- (110) Pt5B2 surface (space group C2/c), 9.0 Å thick layer: r2SCAN density of states within about 0.2 eV of the Fermi energy 0.366 states/eV per atom